* tetragonal GaRh2Ta (P4/mmm): LDA DOS within ~0.2 eV of EF 0.478 states/eV per atom, mean Fermi velocity ⟨vF⟩ 6.054 10⁵ m/s
* monoclinic Ge5Si11 (Cm), boron atom occupying a silicon lattice site (B_{Si}) (site 11 of 11), 1 in 22: HSE (remark: doubtful: the cell isn't fully relaxed) ΔE_sub 1.22 eV
* orthorhombic Rh5V3 (Amm2), neutral vanadium vacancy (Vac_{V}) (site 2 of 3), 32-atom cell, Rh-rich: r²SCAN (remark: doubtful: the cells may be in different spin or electronic states, so their differences needn't come from the stated change) formation enthalpy 0.65 eV
* tetragonal LiZr3 (I4/mmm), neutral lithium vacancy (V_{Li}), 32-atom cell, Zr-rich: r²SCAN formation enthalpy 2.51 eV
* rhombohedral Ca4O6Ru (R-3c): SevenNet-l3i5 (machine-learned potential) K0 108 GPa
* gamma-GaSe (R3m), ruthenium atom occupying a gallium lattice site (Ru_{Ga}) (site 2 of 2), 1 in 14: MACE-MPA-0+D3(BJ) (machine-learned potential) ΔE_sub 2.56 eV
* rhombohedral CdInPSe(11-20) surface (R3m), 10.5 Å film: LDA IP 5.62 eV
* GaPd2Y, (100) surface slab, about 7 Å thick, with Si for the outermost Ga: HISS work function 4.22 eV